ZrTi$_2$Al$_4$ [I4/mmm, No. 139] | DFT-r2SCAN | resistivity at 300 K 30.1 μΩ cm